First-principles data

PET-OMAD-S (machine-learned potential) gives monoclinic SnAu₂SbBi₂ (Cm) (remark: doubtful) an arithmetic mean of the Voigt and Reuss shear moduli of 9.19 GPa, an isotropic Young's modulus in the Voigt–Reuss–Hill (VRH) scheme of 26.32 GPa, a ν (Hill average) of 0.432, a longitudinal wave speed cL in a polycrystal of 2.659 km s⁻¹, a polycrystalline transverse sound velocity of 0.923 km s⁻¹ and a Debye temperature (elastic) of 104.1 K. MACE-MPA-0 (machine-learned potential) gives tetragonal RuNi₁₂Ga₃ intermetallic (P4/mmm) an arithmetic mean of the Voigt and Reuss shear moduli of 82.93 GPa, an isotropic Young's modulus in the Voigt–Reuss–Hill (VRH) scheme of 216.3 GPa, an elastic stiffness constant C11 of 254.2 GPa, an elastic stiffness constant C12 of 149.5 GPa, an elastic stiffness constant C13 of 151.7 GPa and an elastic stiffness constant C33 of 245.6 GPa. PET-OMat-S (machine-learned potential) gives rhombohedral titanium zirconium chromium nitride (TiZr₂CrN₄) (R3m) an arithmetic mean of the Voigt and Reuss shear moduli of 142.0 GPa, an isotropic Young's modulus in the Voigt–Reuss–Hill (VRH) scheme of 353.4 GPa, an elastic stiffness constant C11 of 426.8 GPa, an elastic stiffness constant C12 of 133.6 GPa, an elastic stiffness constant C13 of 149.4 GPa and an elastic stiffness constant C33 of 357.1 GPa. PET-OMAD-S (machine-learned potential) gives trigonal yttrium gallium nitride (YGaN₂) (P3m1) an arithmetic mean of the Voigt and Reuss shear moduli of 38.64 GPa, an isotropic Young's modulus in the Voigt–Reuss–Hill (VRH) scheme of 105.5 GPa, an elastic stiffness constant C11 of 185.2 GPa, an elastic stiffness constant C12 of 87.03 GPa, an elastic stiffness constant C13 of 109.2 GPa and an elastic stiffness constant C33 of 194.6 GPa.